Calculated properties

Li2Al2TeO7 [R32, No. 155] was studied in r2SCAN+rVV10, where its electron effective mass equals 0.77 m_e.
Within r2SCAN, GaSe, doped with 10^16.5 cm⁻³ Cd, grown at 900 °C with anion share 0 is found to have a log10 of the solubility per cm³ of 18.49 and a supersaturation of -0.607 eV.
Ge with an initial P concentration of 1×10²⁰ cm⁻³ to a depth of 100 nm and a bulk Ga concentration of 1×10¹⁷ cm⁻³ after 825 s of diffusion at 680 °C was studied in r2SCAN solubilities by mass action, with pair-diffusion equations, where its active dopant at the surface equals 4.13 10¹⁹ cm⁻³.
Within DFT-r2SCAN, CaSO4 [I-4, No. 82] is found to have a magnetic moment of 0.0 μB/atom.